First-principles data

gas-phase reaction SnCl3Br → SnCl2Br + Cl
functional: r2SCAN-D4//PBE0-D3(BJ)
bond dissociation enthalpy, ΔH_298: 336.7 kJ/mol